DFT results

Within r²SCAN, Ni6SbTe2 (space group I4mm) is found to have a heat of formation of -0.1 eV/atom.
Within r2SCAN+rVV10, Hg₃(BO₃)F (space group R3m) is found to have a heat of formation of -1.3 eV/atom.